MgHfZn<sub>6</sub> in Amm2; DFT-r2SCAN; free-carrier plasma energy without interband screening 4.86 eV; minimum principal-axis bare plasma energy ħω_p,min 4.41 eV; lowest-energy plasmon 13.33 eV; −ε′/ε″ (633 nm) 0.08; solar-weighted absorptance of an optically thick sample 36 %; daylight transmittance of a 10 nm film 17 %
YbAgSb in Pnma; DFT-r2SCAN; free-carrier plasma energy without interband screening 1.40 eV; minimum principal-axis bare plasma energy ħω_p,min 0.98 eV; lowest-energy plasmon 13.13 eV; solar-weighted absorptance of an optically thick sample 59 %; daylight transmittance of a 10 nm film 28 %; hyperbolic bandwidth 0.00 eV
MgRh<sub>6</sub>B<sub>5</sub> in C2/m; DFT-r2SCAN; free-carrier plasma energy without interband screening 3.14 eV; minimum principal-axis bare plasma energy ħω_p,min 2.49 eV; lowest-energy plasmon 13.09 eV; solar-weighted absorptance of an optically thick sample 50 %; daylight transmittance of a 10 nm film 25 %; hyperbolic bandwidth 0.00 eV
Sc<sub>2</sub>Ir<sub>4</sub>GaAl in P4/mmm; DFT-r2SCAN; free-carrier plasma energy without interband screening 1.99 eV; solar-weighted absorptance of an optically thick sample 45 %; daylight transmittance of a 10 nm film 21 %; absorptive part ε<sub>2</sub> of the interband dielectric function averaged from 800 to 2500 nm 34
Bi<sub>6</sub>VO<sub>12</sub> in R-3; DFT-r2SCAN; free-carrier plasma energy without interband screening 1.61 eV; minimum principal-axis bare plasma energy ħω_p,min 0.94 eV; lowest-energy plasmon 10.60 eV; solar-weighted absorptance of an optically thick sample 75 %; daylight transmittance of a 10 nm film 50 %; hyperbolic bandwidth 0.14 eV
Sr2PtGa in R3m; r2SCAN+rVV10; free-carrier plasma energy without interband screening 4.21 eV; minimum principal-axis bare plasma energy ħω_p,min 3.51 eV; lowest-energy plasmon 6.94 eV; −ε′/ε″ (633 nm) 0.89; solar-weighted absorptance of an optically thick sample 40 %; daylight transmittance of a 10 nm film 51 %
La<sub>4</sub>RhAg<sub>3</sub> in P4/mmm; DFT-r2SCAN; free-carrier plasma energy without interband screening 3.99 eV; minimum principal-axis bare plasma energy ħω_p,min 3.85 eV; lowest-energy plasmon 10.82 eV; solar-weighted absorptance of an optically thick sample 42 %; daylight transmittance of a 10 nm film 29 %; hyperbolic bandwidth 0.00 eV
Ni<sub>2</sub>Al in Pnma; DFT-r2SCAN; free-carrier plasma energy without interband screening 5.10 eV; minimum principal-axis bare plasma energy ħω_p,min 4.95 eV; lowest-energy plasmon 17.65 eV; −ε′/ε″ (633 nm) 0.45; solar-weighted absorptance of an optically thick sample 37 %; daylight transmittance of a 10 nm film 36 %
Zr<sub>3</sub>NiIr<sub>2</sub>ZnGa<sub>2</sub> in Amm2; DFT-r2SCAN; free-carrier plasma energy without interband screening 3.32 eV; minimum principal-axis bare plasma energy ħω_p,min 2.02 eV; lowest-energy plasmon 16.18 eV; solar-weighted absorptance of an optically thick sample 43 %; daylight transmittance of a 10 nm film 19 %; hyperbolic bandwidth 0.00 eV
Sc<sub>8</sub>GeP<sub>3</sub>Te<sub>4</sub> in R-3m; DFT-r2SCAN; free-carrier plasma energy without interband screening 3.37 eV; minimum principal-axis bare plasma energy ħω_p,min 2.19 eV; lowest-energy plasmon 17.00 eV; solar-weighted absorptance of an optically thick sample 61 %; daylight transmittance of a 10 nm film 41 %; hyperbolic bandwidth 0.25 eV
BaCo2GeP in I4mm; DFT-r2SCAN; free-carrier plasma energy without interband screening 3.48 eV; minimum principal-axis bare plasma energy ħω_p,min 2.67 eV; lowest-energy plasmon 12.50 eV; −ε′/ε″ (633 nm) 0.09; solar-weighted absorptance of an optically thick sample 51 %; daylight transmittance of a 10 nm film 41 %
La<sub>3</sub>Cu<sub>2</sub>Ag in P4/mmm; DFT-r2SCAN; free-carrier plasma energy without interband screening 4.73 eV; minimum principal-axis bare plasma energy ħω_p,min 4.08 eV; lowest-energy plasmon 10.84 eV; −ε′/ε″ (633 nm) 0.23; solar-weighted absorptance of an optically thick sample 41 %; daylight transmittance of a 10 nm film 32 %